First-principles data

crystal, space group, case, theory, result
β-silicon nitride, -, "Ag_i, overall spin moment 0 μB when the defect charge is +1, 1 μB when it is 0", HISS, generalised configuration coordinate offset ΔQ between the +1 and 0 charge states 1.16 amu^½ Å; maximum atomic displacement between charge states +1 and 0 0.14 Å
monoclinic hafnium oxide, P21/c, "Pd_Hf, overall spin moment 2 μB when the defect charge is +2, 1 μB when it is +1", HSE06, generalised configuration coordinate offset ΔQ between the +2 and +1 charge states 3.17 amu^½ Å; maximum atomic displacement between charge states +2 and +1 0.16 Å
diamond cubic Si, Fd-3m, "interstitial Tc, net spin 1 μB at charge 0 and 2 μB at charge -1", DD-r2SCAN, generalised configuration coordinate offset ΔQ between the 0 and -1 charge states 0.41 amu^½ Å; maximum atomic displacement between charge states 0 and -1 0.02 Å